Simulation summary

formula	space group	system	theory	remark	hole mass (harmonic mean over directions) [m_e]
Al₂NP	P-6m2, No. 187	-	rVV10	-	1.409
Rb₄SnO₄	P-1, No. 2	-	SCAN	doubtful	3.362
AlGa3O6	R3	+0.8% biaxial strain in the (10-10) plane	GGA-PBEsol	doubtful	1.408
MgScTe₂I	I-4m2, No. 119	-	GGA-PBEsol	-	0.919